Simulation summary

Q: What does DFT (PBEsol) give for WTiC2 in P31m?
A: The N(E) within ~0.4 eV of EF is 0.462 states/eV per atom, the shear modulus (VRH average) is 83.77 GPa, the VRH Young's modulus is 226.5 GPa, the elastic stiffness c11 is 309.2 GPa, the elastic stiffness c12 is 203.6 GPa and the elastic stiffness c13 is 206.8 GPa.